{"formula": "rhombohedral CrK₃MnO₈", "sg": "#160", "case": "electrons", "xc": "HSE06 + SOC", "remark": "The electrons are so heavy that they may hop rather than move in bands, which the calculation assumes", "Seebeck coefficient at 900 K (doping 1e+18 per cm³) [μV/K]": -861, "Seebeck coefficient at 900 K (doping 1e+19 per cm³) [μV/K]": -663, "Seebeck coefficient at 900 K (doping 1e+20 per cm³) [μV/K]": -464, "Seebeck coefficient at 900 K (doping 1e+21 per cm³) [μV/K]": -263}
{"formula": "monoclinic C₁₂H₁₆Br₂N₂Na₂O₇S₂", "sg": "#5", "case": "holes", "xc": "r2SCAN + SOC", "remark": "The holes are so heavy that they may hop rather than move in bands, which the calculation assumes", "Seebeck coefficient at 900 K (doping 1e+18 per cm³) [μV/K]": 782, "Seebeck coefficient at 900 K (doping 1e+19 per cm³) [μV/K]": 583, "Seebeck coefficient at 900 K (doping 1e+20 per cm³) [μV/K]": 384, "Seebeck coefficient at 900 K (doping 1e+21 per cm³) [μV/K]": 176}
{"formula": "triclinic CO₇SiY₂", "sg": "#2", "case": "holes", "xc": "HSE06 + SOC", "remark": "The holes are so heavy that they may hop rather than move in bands, which the calculation assumes", "Seebeck coefficient at 900 K (doping 1e+18 per cm³) [μV/K]": 797, "Seebeck coefficient at 900 K (doping 1e+19 per cm³) [μV/K]": 599, "Seebeck coefficient at 900 K (doping 1e+20 per cm³) [μV/K]": 400, "Seebeck coefficient at 900 K (doping 1e+21 per cm³) [μV/K]": 197}
{"formula": "monoclinic Ag₂GeS₃", "sg": "#9", "case": "holes", "xc": "HSE06 + SOC", "Seebeck coefficient at 900 K (doping 1e+18 per cm³) [μV/K]": 765, "Seebeck coefficient at 900 K (doping 1e+19 per cm³) [μV/K]": 567, "Seebeck coefficient at 900 K (doping 1e+20 per cm³) [μV/K]": 370, "Seebeck coefficient at 900 K (doping 1e+21 per cm³) [μV/K]": 180}
{"formula": "Ba2SrGa2As4", "sg": "C2/m", "case": "holes", "xc": "r2SCAN + SOC", "remark": "The undoped crystal's own electrons and holes change the coefficient by 10 μV/K or more up to 10¹⁹ per cm³ at 300 K, up to 10²⁰ at 600 K and up to 10²⁰ at 900 K, and the second set's often at heavier doping and lower temperature too. Those values, of which some even have their sign reversed, hang on the gap, and on giving electrons and holes the same relaxation time. r2SCAN usually makes a gap too narrow. HSE06 gives these bands a gap of 0.44 eV", "Seebeck coefficient at 900 K (doping 1e+18 per cm³) [μV/K]": -74, "Seebeck coefficient at 900 K (doping 1e+19 per cm³) [μV/K]": -55, "Seebeck coefficient at 900 K (doping 1e+20 per cm³) [μV/K]": 113, "Seebeck coefficient at 900 K (doping 1e+21 per cm³) [μV/K]": 98}
{"formula": "monoclinic GeO₅SrTi", "sg": "#14", "case": "holes", "xc": "r2SCAN + SOC", "Seebeck coefficient at 900 K (doping 1e+18 per cm³) [μV/K]": 837, "Seebeck coefficient at 900 K (doping 1e+19 per cm³) [μV/K]": 638, "Seebeck coefficient at 900 K (doping 1e+20 per cm³) [μV/K]": 440, "Seebeck coefficient at 900 K (doping 1e+21 per cm³) [μV/K]": 242}
{"formula": "tetragonal CuFSSr", "sg": "#129", "case": "holes", "xc": "r2SCAN + SOC", "Seebeck coefficient at 900 K (doping 1e+18 per cm³) [μV/K]": 755, "Seebeck coefficient at 900 K (doping 1e+19 per cm³) [μV/K]": 557, "Seebeck coefficient at 900 K (doping 1e+20 per cm³) [μV/K]": 359, "Seebeck coefficient at 900 K (doping 1e+21 per cm³) [μV/K]": 162}
{"formula": "orthorhombic NbPd₂Sn₂Y", "sg": "#31", "case": "electrons", "xc": "r2SCAN + SOC", "remark": "The undoped crystal's own electrons and holes change the coefficient by 10 μV/K or more up to 10¹⁹ per cm³ at 600 K and up to 10²⁰ at 900 K, and the second set's often at heavier doping and lower temperature too. Those values hang on the gap, and on giving electrons and holes the same relaxation time. HSE06 gives these bands a gap of 0.54 eV", "Seebeck coefficient at 900 K (doping 1e+18 per cm³) [μV/K]": -87, "Seebeck coefficient at 900 K (doping 1e+19 per cm³) [μV/K]": -155, "Seebeck coefficient at 900 K (doping 1e+20 per cm³) [μV/K]": -285, "Seebeck coefficient at 900 K (doping 1e+21 per cm³) [μV/K]": -138}
{"formula": "monoclinic SiP2O7", "sg": "P21/c", "case": "holes", "xc": "HSE06 + SOC", "remark": "The holes are so heavy that they may hop rather than move in bands, which the calculation assumes", "Seebeck coefficient at 900 K (doping 1e+18 per cm³) [μV/K]": 841, "Seebeck coefficient at 900 K (doping 1e+19 per cm³) [μV/K]": 642, "Seebeck coefficient at 900 K (doping 1e+20 per cm³) [μV/K]": 444, "Seebeck coefficient at 900 K (doping 1e+21 per cm³) [μV/K]": 247}
{"formula": "tetragonal Cl₆Cs₂HgPd", "sg": "#139", "case": "holes", "xc": "HSE06 + SOC", "Seebeck coefficient at 900 K (doping 1e+18 per cm³) [μV/K]": 711, "Seebeck coefficient at 900 K (doping 1e+19 per cm³) [μV/K]": 512, "Seebeck coefficient at 900 K (doping 1e+20 per cm³) [μV/K]": 314, "Seebeck coefficient at 900 K (doping 1e+21 per cm³) [μV/K]": 122}
{"formula": "Bi3NbO7", "sg": "P-1", "case": "electrons", "xc": "HSE06 + SOC", "Seebeck coefficient at 900 K (doping 1e+18 per cm³) [μV/K]": -752, "Seebeck coefficient at 900 K (doping 1e+19 per cm³) [μV/K]": -554, "Seebeck coefficient at 900 K (doping 1e+20 per cm³) [μV/K]": -355, "Seebeck coefficient at 900 K (doping 1e+21 per cm³) [μV/K]": -153}
{"formula": "tetragonal BaBi₂OSr₃", "sg": "#107", "case": "electrons", "xc": "r2SCAN + SOC", "remark": "The undoped crystal's own electrons and holes change the coefficient by 10 μV/K or more up to 10¹⁸ per cm³ at 900 K, and the second set's often at heavier doping and lower temperature too. Those values hang on the gap, and on giving electrons and holes the same relaxation time. r2SCAN usually makes a gap too narrow. HSE06 gives these bands a gap of 0.68 eV", "Seebeck coefficient at 900 K (doping 1e+18 per cm³) [μV/K]": -184, "Seebeck coefficient at 900 K (doping 1e+19 per cm³) [μV/K]": -282, "Seebeck coefficient at 900 K (doping 1e+20 per cm³) [μV/K]": -130}
{"formula": "tetragonal MgSe₂Zn", "sg": "#122", "case": "electrons", "xc": "r2SCAN + SOC", "Seebeck coefficient at 900 K (doping 1e+18 per cm³) [μV/K]": -420, "Seebeck coefficient at 900 K (doping 1e+19 per cm³) [μV/K]": -229, "Seebeck coefficient at 900 K (doping 1e+20 per cm³) [μV/K]": -82}
{"formula": "orthorhombic Ag₂Se₂SnTe", "sg": "#36", "case": "electrons", "xc": "r2SCAN + SOC", "remark": "The undoped crystal's own electrons and holes change the coefficient by 10 μV/K or more up to 10¹⁸ per cm³ at 600 K and up to 10¹⁹ at 900 K, and the second set's often at heavier doping and lower temperature too. Those values hang on the gap, and on giving electrons and holes the same relaxation time. r2SCAN usually makes a gap too narrow. HSE06 gives these bands a gap of 0.63 eV", "Seebeck coefficient at 900 K (doping 1e+18 per cm³) [μV/K]": -115, "Seebeck coefficient at 900 K (doping 1e+19 per cm³) [μV/K]": -131, "Seebeck coefficient at 900 K (doping 1e+20 per cm³) [μV/K]": -92}
{"formula": "Li4UO5", "sg": "I4/m", "case": "electrons", "xc": "HSE06 + SOC", "remark": "The electrons are so heavy that they may hop rather than move in bands, which the calculation assumes", "Seebeck coefficient at 900 K (doping 1e+18 per cm³) [μV/K]": -900, "Seebeck coefficient at 900 K (doping 1e+19 per cm³) [μV/K]": -702, "Seebeck coefficient at 900 K (doping 1e+20 per cm³) [μV/K]": -503, "Seebeck coefficient at 900 K (doping 1e+21 per cm³) [μV/K]": -306}
{"formula": "rhombohedral BiCa₂O₆Y", "sg": "#146", "case": "electrons", "xc": "HSE06 + SOC", "Seebeck coefficient at 900 K (doping 1e+18 per cm³) [μV/K]": -679, "Seebeck coefficient at 900 K (doping 1e+19 per cm³) [μV/K]": -482, "Seebeck coefficient at 900 K (doping 1e+20 per cm³) [μV/K]": -295, "Seebeck coefficient at 900 K (doping 1e+21 per cm³) [μV/K]": -142}
{"formula": "orthorhombic Cs₂F₄OTe", "sg": "#63", "case": "holes", "xc": "r2SCAN + SOC", "remark": "The holes are so heavy that they may hop rather than move in bands, which the calculation assumes", "Seebeck coefficient at 900 K (doping 1e+18 per cm³) [μV/K]": 899, "Seebeck coefficient at 900 K (doping 1e+19 per cm³) [μV/K]": 701, "Seebeck coefficient at 900 K (doping 1e+20 per cm³) [μV/K]": 502, "Seebeck coefficient at 900 K (doping 1e+21 per cm³) [μV/K]": 302}
{"formula": "BaSb3", "sg": "C2/m", "case": "holes", "xc": "r2SCAN + SOC", "remark": "The undoped crystal's own electrons and holes change the coefficient by 10 μV/K or more up to 10²⁰ per cm³ at 300 K, up to 10²⁰ at 600 K and up to 10²¹ at 900 K, and the second set's often at heavier doping and lower temperature too. Those values, of which some even have their sign reversed, hang on the overlap, and on giving electrons and holes the same relaxation time. r2SCAN can close a real gap. HSE06 gives these bands no gap", "Seebeck coefficient at 900 K (doping 1e+18 per cm³) [μV/K]": -12, "Seebeck coefficient at 900 K (doping 1e+19 per cm³) [μV/K]": -11, "Seebeck coefficient at 900 K (doping 1e+20 per cm³) [μV/K]": -7, "Seebeck coefficient at 900 K (doping 1e+21 per cm³) [μV/K]": 9}
{"formula": "cubic Cd₃MgTe₄", "sg": "#215", "case": "electrons", "xc": "HSE06 + SOC", "Seebeck coefficient at 900 K (doping 1e+18 per cm³) [μV/K]": -378, "Seebeck coefficient at 900 K (doping 1e+19 per cm³) [μV/K]": -193, "Seebeck coefficient at 900 K (doping 1e+20 per cm³) [μV/K]": -70}
{"formula": "Ba3Bi2Te2S4", "sg": "R-3m", "case": "electrons", "xc": "r2SCAN + SOC", "remark": "The undoped crystal's own electrons and holes change the coefficient by 10 μV/K or more up to 10¹⁸ per cm³ at 600 K and up to 10¹⁹ at 900 K, and the second set's often at heavier doping and lower temperature too. Those values hang on the gap, and on giving electrons and holes the same relaxation time. r2SCAN usually makes a gap too narrow. HSE06 gives these bands a gap of 0.33 eV", "Seebeck coefficient at 900 K (doping 1e+18 per cm³) [μV/K]": -134, "Seebeck coefficient at 900 K (doping 1e+19 per cm³) [μV/K]": -166, "Seebeck coefficient at 900 K (doping 1e+20 per cm³) [μV/K]": -101}
{"formula": "Li2MgBr4", "sg": "Cmmm", "case": "electrons", "xc": "HSE06 + SOC", "Seebeck coefficient at 900 K (doping 1e+18 per cm³) [μV/K]": -490, "Seebeck coefficient at 900 K (doping 1e+19 per cm³) [μV/K]": -295, "Seebeck coefficient at 900 K (doping 1e+20 per cm³) [μV/K]": -123}
{"formula": "Au3GeP7", "sg": "P21/m", "case": "holes", "xc": "r2SCAN + SOC", "remark": "The undoped crystal's own electrons and holes change the coefficient by 10 μV/K or more up to 10²⁰ per cm³ at 300 K, up to 10²¹ at 600 K and up to 10²¹ at 900 K, and the second set's often at heavier doping and lower temperature too. Those values hang on the overlap, and on giving electrons and holes the same relaxation time. r2SCAN can close a real gap. HSE06 gives these bands no gap", "Seebeck coefficient at 900 K (doping 1e+18 per cm³) [μV/K]": 4, "Seebeck coefficient at 900 K (doping 1e+19 per cm³) [μV/K]": 5, "Seebeck coefficient at 900 K (doping 1e+20 per cm³) [μV/K]": 15, "Seebeck coefficient at 900 K (doping 1e+21 per cm³) [μV/K]": 52}
{"formula": "monoclinic Al₈Mo₃", "sg": "#12", "case": "holes", "xc": "HSE06 + SOC", "Seebeck coefficient at 900 K (doping 1e+18 per cm³) [μV/K]": -135, "Seebeck coefficient at 900 K (doping 1e+19 per cm³) [μV/K]": -121, "Seebeck coefficient at 900 K (doping 1e+20 per cm³) [μV/K]": 72, "Seebeck coefficient at 900 K (doping 1e+21 per cm³) [μV/K]": 148}
{"formula": "tetragonal NOTa", "sg": "#109", "case": "holes", "xc": "HSE06 + SOC", "Seebeck coefficient at 900 K (doping 1e+18 per cm³) [μV/K]": 656, "Seebeck coefficient at 900 K (doping 1e+19 per cm³) [μV/K]": 458, "Seebeck coefficient at 900 K (doping 1e+20 per cm³) [μV/K]": 267, "Seebeck coefficient at 900 K (doping 1e+21 per cm³) [μV/K]": 130}